Simulation summary

PBEsol gives D022 TiAl3 in I4/mmm (-0.8% uniaxial strain along [001]) a bulk resistivity × MFP, basal plane of 13.92 10⁻¹⁶ Ω m², a ρ0λ along c of 14.90 10⁻¹⁶ Ω m², an energy difference ΔE with respect to the unstrained lattice of 0.779 meV atom⁻¹ and a tension-positive uniaxial stress of -1.760 GPa.
PBEsol gives ordered CdS0.5Te0.5 in P-4m2, #115 (+1.5% biaxial strain in the (001) plane) a speed of sound (shear waves, polycrystal) of 1.666 km s⁻¹ and an elastic Debye temperature θD of 180.6 K.